When the reaction Al* + 3 F* + Hhfac(g) → AlF2(hfac)(g) + HF(g) at the added Al atom (originally bonded to 5 F) on α-AlF3(01-12) with an added AlF3 monomer (surface unit cell of 1.92 nm²) is calculated with ωB97M-V//r2SCAN+rVV10 (remark: r2SCAN+rVV10 missed its lab check on which materials etch), the overall reaction energy, normalised to the number of atoms removed is 2.39 eV. We ran r2SCAN+rVV10 on the reaction Hf* + 4 F* + 3 CH3OH(g) → Hf vacancy + HfF(OCH3)3(g) + 3 HF(g) at a top Hf atom (originally bonded to already come out onto the surface, 6.3 Å from its site, and has 6 F) on fluorinated (-111) surface of monoclinic HfO2 with 18.3 F atoms per nm² (reconstructed surface, 1.31 nm² cell) (remark: this method missed its lab check on which materials etch; the surface has many rebuilt forms, and lower ones may exist; the surface is metastable, as it has a lower form) and found that its overall reaction energy, normalised to the number of atoms removed is 4.17 eV. We ran RPBE//r2SCAN+rVV10 on the reaction Mn* + 2 Cl* + 2 CH4(g) → Mn vacancy + Mn(CH3)2(g) + 2 HCl(g) at a top Mn atom (originally bonded to 5 Cl) on MnCl2(10-14) surface (surface unit cell of 1.58 nm²) (remark: r2SCAN+rVV10 missed its lab check on which materials etch) and found that its overall reaction energy, normalised to the number of atoms removed is 5.34 eV. When the etch reaction NiCl2(s) + 2 NMe3(g) → NiCl2(NMe3)2(g) of bulk NiCl2 (R-3m) is calculated with ωB97M-V//r2SCAN+rVV10 (remark: only r2SCAN+rVV10 has a lab check's verdict), the overall reaction energy, normalised to the number of atoms removed is -0.09 eV.